First-principles data

crystal, symmetry, functional, result
Cd₃Zn₄Al₄Se₁₂, "P1, no. 1", r²SCAN, ε∞ (r2SCAN) 6.07
gallium arsenate, "I4₁md, no. 109", HSE, calculated minimum direct band gap 2.38 eV
Y₄Zr₄N₇, "P2/m, no. 10", r²SCAN, formation energy per atom -1.8 eV/atom
IrAuGa, "P4mm, no. 99", r²SCAN, formation energy per atom -0.2 eV/atom